HfTiCo2Ir2Zn2 (space group P-4m2) by r2SCAN -> bulk modulus 185 GPa